DFT-PBEsol gives ScAlN2 in P-3m1, no. 164 (+0.75% biaxial strain in the (0001) plane) an a-axis length of 3.044 Å, a c lattice constant of 14.77 Å, a density of 4.200 g/cm³, a mean nearest-neighbour distance of 2.135 Å, a shortest center-to-vertex distance in the N coordination polyhedron of 2.084 Å and a first-shell N bond distance (max.) of 2.196 Å.